Simulation summary

Calculations on Ag40Au15Hg (space group P1) with r2SCAN meta-GGA yield a rigidity modulus of 30 GPa and a Young's modulus of elasticity of 84 GPa.
Calculations on GeSiSe₃ (space group #12) with r2SCAN+D4 yield a rigidity modulus of 16 GPa and a Young's modulus of elasticity of 38 GPa.
With r2SCAN meta-GGA, we obtain for Hf₂Zr₃N₄ (space group #12) a rigidity modulus of 119 GPa and a Young's modulus of elasticity of 305 GPa.
With r2SCAN meta-GGA, we obtain for SmHfF₇ (space group #4) a rigidity modulus of 31 GPa and a Young's modulus of elasticity of 77 GPa.